Ag8SeF6 in R-3, no. 148
functional: r2SCAN
formation energy: -0.96 eV atom⁻¹

TiTa2Si in Cmcm, no. 63
functional: r2SCAN
shear modulus G: 67.8 GPa
tensile modulus: 181 GPa
Poisson's ratio σ: 0.33
D_calc: 10.8 g/cm^3
incompressibility K: 178 GPa
A^U: 0.95

CdO in I4/mcm, no. 140
functional: r2SCAN
first-neighbor distance r(Cd–O): 2.19 Å

TlCeTeS in R3m
functional: r²SCAN+rVV10
electron DOS effective mass: 15 m₀
effective density of states in the conduction band at 300 K: 1.5e+21 per cm³
ΔE to next CB (same spin): 0.06 eV
m_h* (DOS): 23 m₀
effective density of states in the valence band at 300 K: 2.7e+21 per cm³
E(VB) − E(VB−1) in the spin channel of the valence-band maximum: 0.58 eV

Y4AlSi3 in Pmm2, no. 25
functional: r2SCAN
intensity reflection coefficient at 450 nm: 42 %
intensity reflection coefficient at 550 nm: 42 %
intensity reflection coefficient at 633 nm: 42 %
intensity reflection coefficient at 650 nm: 42 %

NiAu8Zn2 in C2/m, no. 12
functional: r2SCAN
density of states at the Fermi energy including spin-orbit interaction: 0.38 per eV per atom

Zr2Ag2GeSiAs2 in P-4m2, no. 115
functional: r2SCAN
unscreened free-electron (Drude) plasma energy: 3.62 eV
smallest principal Drude plasma energy ħω_p: 1.67 eV
lowest-energy plasmon: 16.94 eV
solar absorptance α_s (opaque): 48 %
visible light transmission (VLT) through a 10 nm film: 23 %
hyperbolic window width: 0.06 eV

RbAg2TaS4 in Ama2, no. 40
functional: r²SCAN+rVV10 shifted to the HSE06 gap
refractive index along the a axis at 589 nm: 2.32
refractive index at 589 nm for light polarized along b: 2.39
refractive index n in the crystallographic c direction at λ = 589 nm: 2.41

C5H11KO8S in P21
functional: r²SCAN+rVV10
average electron effective mass: 1.10 m₀

LuMnSi in Pnma
functional: r2SCAN
first-neighbor distance r(Mn–Si): 2.53 Å
first-neighbor distance r(Lu–Si): 2.89 Å

CsVP2O7 in P2_1/c, no. 14
functional: r²SCAN+U
number of 5p electrons per cesium atom in filled states: 6.0
centre of gravity of the occupied Cs 5p states with respect to the top of the valence band: -7.32 eV
number of 3d electrons per vanadium atom in filled states: 3.0
centre of gravity of the occupied V 3d states with respect to the top of the valence band: -2.27 eV
number of 3p electrons per phosphorus atom in filled states: 1.1
centre of gravity of the occupied P 3p states with respect to the top of the valence band: -6.84 eV

Zr3Ti2Pt3 in P6_3/mcm, no. 193
functional: r2SCAN
d ln μ/d ln V of the magnetic moment μ: 3.28
incompressibility K: 162 GPa